First-principles data

- Ge(100)-(2×1) with one OH and one H coadsorbed on each dimer in a non-alternating arrangement along the row, Hf atom (in C8H25HfN4; bonded to 4 N, and to 2 O of the surface) of reacted Hf(NMe2)4 (turned into C8H26HfN4O (with H2O from the slab, on Ge and O)), areal coverage of 0.78 per square nanometer: r2SCAN+rVV10 (remark: other products may be lower) length of the shortest hafnium–nitrogen bond 2.09 Å, longest Hf-N bond distance 2.45 Å, shortest Hf(adsorbate)–O(surface) bond length 2.04 Å, maximum Hf–O bond distance to the substrate 2.09 Å, Δz above the uppermost heavy atom of the adsorbate-free surface 1.2 Å